Task: estimate the r2SCAN result for tetragonal Ba1 Mg1 Si1 in #129.
Answer: (Vxx − Vyy)/Vzz at the Si site 0.00

Q: What does r2SCAN give for tetragonal La5 Si2 Sn1 in #140?
A: The slope of ln(magnetic moment) vs. ln(volume) is 1.45 and the bulk modulus (K) is 46.6 GPa.

Task: estimate the HSE06 result for monoclinic O8 V1 W2 Y1 in #13.
Answer: theoretical minimum direct band gap 1.03 eV

Q: What does r2SCAN give for Y4Co3Ga in Pmm2?
A: The E_form is -0.21 eV per atom.

Q: What does r²SCAN+rVV10 give for hexagonal Pt1 Te2 in #186 (remark: metallic, and in good metals electrons carry most of the heat)?
A: The Pugh's ductility index (B/G) is 2.07, the speed of sound (longitudinal) is 2.88 km/s, the transverse acoustic velocity is 1.56 km/s, the mean sound speed is 1.74 km/s, the Debye temperature (ΘD) is 174 K and the minimum lattice thermal conductivity κ_min is 0.38 W m⁻¹ K⁻¹.

Task: estimate the r2SCAN result for tetragonal Ca3 In5 Ni2 in #127.
Answer: density of electronic states at εF 0.45 per eV per atom

Q: What does r²SCAN+rVV10 give for rhombohedral In2 S1 in #166?
A: The V/N is 24.6 Å³/atom.

Q: What does r²SCAN+U give for rhombohedral F6 Mo1 Y1 in #148?
A: The splitting between the top valence band and the next same-spin band is 0.01 eV.

Task: estimate the r2SCAN result for cubic Ir2 Mg3 Mn1 in #227.
Answer: bulk modulus B0 105 GPa

Task: estimate the r²SCAN+rVV10 result for C9H21Cl2N3OPt in P-1.
Answer: electron density-of-states effective mass 5.6 mₑ, Nc at 300 K 3.4e+20 cm^-3, energy distance from the lowest conduction band to the next 0.09 eV, density of states effective mass of holes 20 mₑ, Nv at 300 K 2.2e+21 cm^-3 and splitting of the top two valence bands 0.34 eV

Q: What does r²SCAN+rVV10 shifted to the HSE06 gap give for C20H14Co in P-1?
A: The RI (long-wavelength limit) is 1.94, the electronic dielectric constant is 3.77, the index of refraction at 589 nm is 1.87, the long-wavelength Δn is 0.372, the 589 nm birefringence is 0.464 and the direct-transition absorption onset at α = 1 × 10⁴ cm⁻¹ is 1.83 eV.

Task: estimate the r²SCAN+rVV10 result for orthorhombic CmBr3 in #63.
Answer: magnitude of the Cm spin magnetic moment with spin-orbit coupling 6.60 Bohr magnetons

Q: What does r2SCAN give for monoclinic Bi3 Ge2 Pt4 in #12?
A: The imaginary dielectric function ε2 (interband only) at 3 eV is 18 and the imaginary dielectric function ε2 (interband only) at 5 eV is 8.0.

Task: estimate the r2SCAN result for Pt7ZnGe2 in I4/mmm.
Answer: C11 277 GPa, C12 187 GPa, C13 182 GPa, C33 241 GPa, C44 63.8 GPa and C66 97.2 GPa

Task: estimate the r²SCAN+rVV10 result for rock-salt CsBr in #225.
Answer: first-order pressure coefficient of the electronic gap 192 meV/GPa, theoretical V(dE_g/dV) -2.66 eV, theoretical V(∂Eg^dir/∂V) -2.66 eV and bulk modulus (K) 13.9 GPa
Experimentally, CsBr (CsCl structure, Pm-3m) has a pressure slope of the gap of 150 meV/GPa (from shift of lowest exciton absorption peak, up to 3 kbar, UV absorption under pressure). Experimentally, CsBr (Pm-3m) has a bulk modulus of 15.8 GPa (single crystal, 286 K, from single-crystal elastic constants).

Q: What does r2SCAN give for orthorhombic Ba4 Cu3 Zn1 in #25?
A: The density of electronic states at εF is 0.70 per eV per atom.

Q: What does r²SCAN+U give for Li5NiMn2O8 in C2/m?
A: The electron effective mass is 2.70 mₑ.

Task: estimate the r²SCAN+U+rVV10 result for monoclinic C4H8CrO5 in #15.
Answer: electric field gradient Vzz at Cr -4.06 ×10²¹ V/m², (Vxx − Vyy)/Vzz at the Cr site 0.56, absolute value of eQV_zz/h at the chromium nucleus 14.7 MHz and Cr NQR frequency ν_NQR (highest line) 7.74 MHz

Q: What does r2SCAN give for triclinic Ba4 Hf1 N4 in #2?
A: The C45 is -1.0 GPa, the C46 is -0.4 GPa and the C56 is 0.1 GPa.

Task: estimate the r2SCAN result for orthorhombic Cu2 Ga1 Sr1 Zn1 in #44.
Answer: C11 103 GPa, C12 34.3 GPa, C13 66.0 GPa, C22 109 GPa, C23 52.7 GPa and C33 86.4 GPa

Task: estimate the r2SCAN result for tetragonal Cr1 Fe1 V1 in #129.
Answer: bulk modulus B0 132 GPa

Q: What does r2SCAN give for Ca3Ni4In2 in C2/m?
A: The imaginary dielectric function ε2 (interband only) at 0.5 eV is 67, the imaginary dielectric function ε2 (interband only) at 0.75 eV is 28, the imaginary dielectric function ε2 (interband only) at 1 eV is 16, the imaginary dielectric function ε2 (interband only) at 1.25 eV is 15, the imaginary dielectric function ε2 (interband only) at 1.5 eV is 15 and the imaginary dielectric function ε2 (interband only) at 2 eV is 13.

Q: What does r2SCAN give for Ca2Au in Pnma?
A: The volume-normalized absorption cross section of a small nanosphere in water (400–700 nm) is 52 μm²/μm³ and the volume-normalized absorption cross section of a small nanosphere in water (700–1350 nm) is 6.1 μm²/μm³.

Task: estimate the r2SCAN result for orthorhombic Li2 Mn1 Se4 Si1 in #31.
Answer: E_form -1.00 eV per atom